Simulation summary

* aqueous oxidation of the Si-Si bond of Si(SiH3)2(OH)-SiH3 (a cluster model of silicon) by H2O2 with F⁻, 3 further explicit waters, etchant at 1 mol/L, its parts already together, multistep oxidation: ωB97M-V/C-PCM//B3LYP-D4 (remark: this method missed its lab check) free energy of the pre-reaction complex with respect to the isolated reactants at 25 °C 12.2 kJ mol⁻¹, Gibbs free energy of the first transition state (Si-O bond formation and H transfer) relative to the separated reactants at 25 °C 62.6 kJ mol⁻¹, ΔG(INT) vs. separated reactants (bond intact, 25 °C) 60.3 kJ mol⁻¹, ΔG(25 °C) for separated reactants → TS2 (Si–Si and O–O cleavage with Si–O formation and H transfer) 69.1 kJ mol⁻¹, ΔG(separated reactants → product complex) at 25 °C -503.7 kJ mol⁻¹
* aqueous reaction of H2O2 with GeH(GeH3)(OH)-GeH3 (a model cluster for germanium) that oxidizes the Ge–Ge bond, 3 further explicit waters, etchant at 1 mol/L, multistep oxidation: r2SCAN-D4/SMD//B3LYP-D4 (remark: this method missed its lab check) free energy of the pre-reaction complex with respect to the isolated reactants at 25 °C 16.5 kJ mol⁻¹, Gibbs energy change at 25 °C on going from the separated reactants to transition state 1 (Ge-O formation accompanied by 2 H transfers) 91.5 kJ mol⁻¹, free energy of the adduct intermediate relative to the isolated reactants at 25 °C 80.6 kJ mol⁻¹, ΔG‡ of TS2 measured from the separated reactants at 25 °C (Ge–O formation with Ge–Ge and O–O scission) 107.8 kJ mol⁻¹, ΔG(separated reactants → product complex) at 25 °C -354.4 kJ mol⁻¹